Ra3BaO4 (P-6m2) | HSE06 hybrid DFT | calculated direct gap Eg^dir: 3.68 eV